| Compound | Symmetry | System | Method | Result | lab value |
|---|---|---|---|---|---|
| Zr₄HfMgN₆ | P3̄m1, #164 | - | DFT (r2SCAN) | density 7.65 g/cm³; energy above competing phases 48 meV/atom; cohesive energy 6.78 eV/atom; states at Fermi level 0.26 per eV per atom | - |
| Mn₈Sb₁₅AsO₃₃ | Pm, #6 | - | r²SCAN+U | density 5.16 g/cm³; energy above competing phases 30 meV/atom | - |
| luzonite-type GaIn₃As₄ | P4̄3m, #215 | - | r²SCAN+rVV10 | density 5.56 g/cm³; energy above competing phases 13 meV/atom; cohesive energy 3.26 eV/atom | - |
| Rb3CuZn2Mo4O16 | I-42d | - | DFT (r2SCAN) | density 4.30 g/cm³; energy above competing phases 9 meV/atom; cohesive energy 5.00 eV/atom | - |
| Ag2ZnSiS4 | Pc | - | DFT (r2SCAN) | density 4.36 g/cm³; energy above competing phases -15 meV/atom; cohesive energy 3.58 eV/atom | density = 4.366 g/cm³ (monoclinic, calculated from X-ray cell) |
| Ru₄TiHfGe₂ | R3̄m, #166 | - | DFT (r2SCAN) | density 11.19 g/cm³; energy above competing phases 7 meV/atom; cohesive energy 6.22 eV/atom | - |
| Ge₂TeI₂ | R3̄m, #166 | - | r²SCAN+rVV10 | density 5.48 g/cm³; energy above competing phases 35 meV/atom; cohesive energy 2.86 eV/atom | - |
| LiBiO3 | R-3 | - | r²SCAN+rVV10 | density 7.18 g/cm³; energy above competing phases 50 meV/atom; cohesive energy 3.86 eV/atom | - |
| Zn₄CuLa | P6̄m2, #187 | - | DFT (r2SCAN) | density 7.41 g/cm³; energy above competing phases 0 meV/atom; cohesive energy 2.62 eV/atom; states at Fermi level 0.41 per eV per atom | - |
| Ge₃MoTe₃O₂F₁₆ | C2, #5 | - | r²SCAN+D4 | density 4.52 g/cm³; energy above competing phases -2 meV/atom | - |
| CoMn2O6 | P-31m | - | r²SCAN+U+rVV10 | density 4.75 g/cm³; energy above competing phases 124 meV/atom | - |
| tetragonal holmium digermanate | - | - | DFT (r2SCAN) | density 6.87 g/cm³; energy above competing phases 12 meV/atom | - |
| GaHg₇Ag₁₆GdGe₇Te₁₆Se₁₆ | P2, #3 | - | r²SCAN+rVV10 | density 6.53 g/cm³; energy above competing phases 62 meV/atom; cohesive energy 2.94 eV/atom | - |
| TlTe2 | Pnnm | - | r²SCAN+rVV10 | density 7.73 g/cm³; cohesive energy 2.51 eV/atom; states at Fermi level 0.322 per eV per atom | - |
| Nb₃Ti₈SbO₂₆ | P2/m, #10 | - | r²SCAN+U | density 4.09 g/cm³; energy above competing phases 47 meV/atom | - |
| Si31C33 | P-43m | - | hybrid DFT (HSE06) | density 3.25 g/cm³; energy above competing phases 51 meV/atom | - |
| In₆Pt₄IrLi₅ | F4̄3m, #216 | - | r²SCAN+rVV10 | density 10.66 g/cm³; energy above competing phases 67 meV/atom; cohesive energy 4.02 eV/atom; states at Fermi level 0.37 per eV per atom | - |
| InRh₂H₂ | I4/mmm, #139 | - | r²SCAN+rVV10 | density 10.20 g/cm³; energy above competing phases 11 meV/atom; cohesive energy 4.02 eV/atom; states at Fermi level 0.27 per eV per atom | - |
| SmTiO2N | Pmn21 | - | DFT (r2SCAN) | density 6.87 g/cm³ | - |
| Cd₅Mg₁₉Te₂₃ | Amm2, #38 | - | r²SCAN+rVV10 | density 4.20 g/cm³; cohesive energy 2.98 eV/atom | - |
| Mg2SnSeI4 | Cmcm | - | DFT (r2SCAN) | density 3.65 g/cm³; energy above competing phases 100 meV/atom; cohesive energy 2.72 eV/atom | - |
| Rh₃Ni₃Ge₂As₂ | Amm2, #38 | - | DFT (r2SCAN) | density 8.55 g/cm³; cohesive energy 4.74 eV/atom; states at Fermi level 0.389 per eV per atom | - |
| Na₇O₆P | Pna2₁, #33 | - | DFT (PBEsol) | density 2.51 g/cm³ | - |
| Ti₂Mn₂F₁₅ | P2₁, #4 | - | r²SCAN+U+rVV10 | density 3.16 g/cm³ | - |
| HfCs₂I₄Br₂ | P4₂/mnm, #136 | - | r²SCAN+rVV10 | density 5.05 g/cm³; energy above competing phases 7 meV/atom; cohesive energy 3.50 eV/atom | - |
| CdLi₂SiSe₄ | I4̄2m, #121 | - | DFT (r2SCAN) | density 4.09 g/cm³; cohesive energy 3.34 eV/atom | - |
| Al3SbTe3 | P63mc | - | r²SCAN+rVV10 | density 4.48 g/cm³; cohesive energy 3.46 eV/atom | - |
| Al₈PaLaC₈ | P1̄, #2 | - | DFT (r2SCAN) | density 5.08 g/cm³; energy above competing phases 25 meV/atom; cohesive energy 5.84 eV/atom | - |
| PtPd₂Co₂ | Cmcm, #63 | - | DFT (r2SCAN) | density 12.82 g/cm³; cohesive energy 4.72 eV/atom; states at Fermi level 0.73 per eV per atom | - |
| GdNaGe₃₈Se₈S₃₂ | P1̄, #2 | - | DFT (r2SCAN) | density 4.35 g/cm³; energy above competing phases 140 meV/atom; cohesive energy 3.58 eV/atom | - |
| CsRbC2O4 | P21/c | - | r²SCAN+rVV10 | density 3.59 g/cm³; energy above competing phases 40 meV/atom; cohesive energy 5.25 eV/atom | - |
| InGe₁₅Te₃₁I | P1, #1 | without spin polarization | r²SCAN+rVV10 | density 5.35 g/cm³; cohesive energy 3.01 eV/atom | - |